## Ca2ZnGe (P21/m)
DFT (r2SCAN) results
plasmonic quality factor −ε_1/ε_2 at 633 nm: 0.09
solar absorptance of an opaque sample: 46 %
luminous transmittance of a 10 nm thick film: 26 %
spectral width of the hyperbolic regime: 0.00 eV
absorptive part ε_2 of the interband dielectric function averaged from 800 to 2500 nm: 21

## tetragonal SrSbSe2F (P4/nmm)
r2SCAN+rVV10 results
plasmonic quality factor −ε_1/ε_2 at 633 nm: 0.05
solar absorptance of an opaque sample: 50 %
luminous transmittance of a 10 nm thick film: 43 %
spectral width of the hyperbolic regime: 0.19 eV
absorptive part ε_2 of the interband dielectric function averaged from 800 to 2500 nm: 29

## rhombohedral As8Te9 (R-3m)
r2SCAN+rVV10 results
plasmonic quality factor −ε_1/ε_2 at 633 nm: 0.31
solar absorptance of an opaque sample: 26 %
luminous transmittance of a 10 nm thick film: 6 %
spectral width of the hyperbolic regime: 0.00 eV
absorptive part ε_2 of the interband dielectric function averaged from 800 to 2500 nm: 62

## orthorhombic SrRh2Ga2 (Fddd)
DFT (r2SCAN) results
plasmonic quality factor −ε_1/ε_2 at 633 nm: 0.13
solar absorptance of an opaque sample: 46 %
luminous transmittance of a 10 nm thick film: 29 %
spectral width of the hyperbolic regime: 0.00 eV
absorptive part ε_2 of the interband dielectric function averaged from 800 to 2500 nm: 38

## tetragonal MgNi2RhB (P4/mmm)
DFT (r2SCAN) results
plasmonic quality factor −ε_1/ε_2 at 633 nm: 0.55
solar absorptance of an opaque sample: 38 %
luminous transmittance of a 10 nm thick film: 26 %
spectral width of the hyperbolic regime: 0.00 eV
absorptive part ε_2 of the interband dielectric function averaged from 800 to 2500 nm: 47

## tetragonal Ca4In2O (I41/amd)
DFT (r2SCAN) results
plasmonic quality factor −ε_1/ε_2 at 633 nm: 0.01
solar absorptance of an opaque sample: 50 %
luminous transmittance of a 10 nm thick film: 30 %
spectral width of the hyperbolic regime: 0.00 eV
absorptive part ε_2 of the interband dielectric function averaged from 800 to 2500 nm: 17

## CaLaIn (P3m1)
DFT (r2SCAN) results
plasmonic quality factor −ε_1/ε_2 at 633 nm: 0.20
solar absorptance of an opaque sample: 44 %
luminous transmittance of a 10 nm thick film: 30 %
spectral width of the hyperbolic regime: 0.00 eV
absorptive part ε_2 of the interband dielectric function averaged from 800 to 2500 nm: 39